r2SCAN meta-GGA gives Ca₂Hf₅O₁₂ (space group P1̄, no. 2) a theoretical Kane energy of the transition across the least direct gap of 0.11 eV.